compound & space group & method & result \\
\hline
C13H12O6 & P21 & r²SCAN+rVV10 & effective mass of holes in the a direction 1.8 m₀; b-axis hole mass mh,b 6.6 m₀ \\
Ca3MgPa2N6 & C2/m & r2SCAN meta-GGA & effective mass of holes at 3° to the bc-plane normal 0.66 m₀; b-axis hole mass mh,b 5.3 m₀; hole eff. mass (3° from c) 5.9 m₀ \\
SrSm₂Al₂O₇ & I4/mmm & r2SCAN meta-GGA & hole eff. mass (ab plane) 0.98 m₀ \\
Ba₃Ge₆O₁₂N₂ & P3̄ & r2SCAN meta-GGA & hole eff. mass (ab plane) 4.8 m₀; m*h,∥c 2.5 m₀ \\
NaGeOsO₅ & C2/c & r2SCAN meta-GGA & hole eff. mass (2° from c) 0.39 m₀; effective mass of holes at 2° to the bc-plane normal 7.6 m₀; b-axis hole mass mh,b 30 m₀ \\
Ac2TiP2N6 & R-3m & r2SCAN meta-GGA & hole eff. mass (ab plane) 1.1 m₀; m*h,∥c 0.39 m₀ \\
Eu₄Mg₃H₁₄ & P6̄2m & r2SCAN meta-GGA & hole eff. mass (ab plane) 45 m₀ \\
tungsten bronze-type K₂CeTa₅O₁₅ & - & r²SCAN+U & m*h,∥c 16 m₀ \\
TlSn(SO4)2 & R-3 & r2SCAN meta-GGA & hole eff. mass (ab plane) 21 m₀ \\
Bi2GeSe4 & R-3m & r²SCAN+rVV10 & hole eff. mass (ab plane) 0.26 m₀; m*h,∥c 0.63 m₀ \\
V₂O₃(OH) & Pm & r²SCAN+U & b-axis hole mass mh,b 3.4 m₀; m* of holes at 5° from the normal to (001) 5.9 m₀; valence-band hole effective mass at an angle of 5° to a 6.1 m₀ \\
RbAmI6 & P-1 & r²SCAN+rVV10 & mh* at 6° from [011] 0.66 m₀; mh* at 7° from [11̄1] 1.3 m₀; effective mass of holes at 24° to the bc-plane normal 5.8 m₀ \\
CePtH₅ & Imm2 & r2SCAN meta-GGA & m*h,∥c 0.33 m₀; effective mass of holes in the a direction 3.1 m₀; b-axis hole mass mh,b 3.1 m₀ \\
CsLiReCl₆ & P312 & r²SCAN+rVV10 & hole eff. mass (ab plane) 5.8 m₀ \\
Sr₅Nb₄O₁₅ & P3̄m1 & r2SCAN meta-GGA & hole eff. mass (ab plane) 2.7 m₀; m*h,∥c 6.2 m₀ \\
SrMnF₄ & Cmcm & r²SCAN+U & m*h,∥c 4.5 m₀ \\